Calculated properties

formula & symmetry & case & method & remark & result \\
\hline
AgAl(0001) surface & P63/m, #176 & 9.4 Å film & SCAN+rVV10 & - & N(E) within ~0.2 eV of EF 0.289 states/eV per atom \\
ZnGa4As4S(11-20) surface & R3m, #160 & 4.0 Å film & HSE06 & - & electron affinity 3.4 eV \\
MgPb2S3(001) surface & Immm, #71 & 12.2 Å film & r2SCAN+rVV10 & - & surface energy γ 0.5 J m⁻² \\
NbGeAs & P4/nmm & (100) surface, 7.1 Å film & PBEsol+DMFT & - & max. long-lived d moment (PM state) 0.277 μ_B; instantaneous d-shell moment (maximum over sites) 1.786 μ_B; quasiparticle mass renormalisation 1.161 \\
palmierite-type Ba3Nb2O8 & R-3m & Sc substituting for Nb, 1 in 4 & r2SCAN+rVV10 & - & net μ_spin per cell 2 μ_B; max. atomic spin moment ms 0.548 μ_B \\
YZrGe(100) surface & P4/nmm, #129 & 4.1 Å film & r2SCAN & - & WF 3.1 eV \\
Ga4N3P & Pm, #6 & C on the N site (C_N) (site 3 of 3), 1 in 12 & r2SCAN & doubtful & net μ_spin per cell 0.259 μ_B; max. atomic spin moment ms 0.034 μ_B \\
ordered CdBe2Se2.5S0.5 & P1, #1 & - & MS0 & doubtful: it includes the strain energy of another functional's geometry & formation energy from the elements -0.8 eV/atom \\
Al2BPAs2 & P3m1 & (11-20) surface, 7.5 Å film & LDA & - & ionization potential (IP) 5.4 eV \\
Zn6S5Se & C2 & neutral Se-on-S antisite (site 3 of 3), 36-atom cell & HSE06 & - & average outward breathing displacement of the defect's nearest neighbours 0.086 Å; displacement d_max of the most displaced host atom 0.087 Å \\
SnSe5 & C2/m, #12 & - & HSE06+D3 & - & lattice constant a 12.82 Å; b lattice parameter 3.768 Å; c 6.423 Å; mass density 5.587 g/cm3; nearest-neighbor distance averaged over all atoms 2.646 Å; lattice parameter β (conventional cell) 100.2 deg \\
SrCa2Ga(110) surface & P4/mmm, #123 & 10.6 Å film & r2SCAN & - & surface energy γ 0.5 J m⁻² \\